Crystal; Theory; Remark; Log10 of the forward rate constant in s⁻¹ (200 °C); Log10 of the forward rate constant in s⁻¹ (300 °C); Log10 of the forward rate constant in s⁻¹ (400 °C); Log10 of the backward rate constant in s⁻¹ (300 °C, per site at unit coverages)
the reaction CHCHCCHCH* → CHCHC* + C2H2* on Mo(110); harmonic transition-state theory on r²SCAN+rVV10//rev-vdW-DF2; the same calculation in rev-vdW-DF2 missed its lab check on barriers; 6.8; 7.9; 8.7; -0.5